Calculated properties

At the r²SCAN level, In₃₀SnMoO₃₂ (indium tin molybdenum oxide) in P4mm shows a G of 27 GPa and a Young's modulus of 73 GPa.

According to G0W0 from r2SCAN, β-Si3N4 in P63/m has a calculated Eg^G₀W₀ of 6.76 eV. When Si3N4 (amorphous) is measured, the band gap is 5.0 eV (298 K).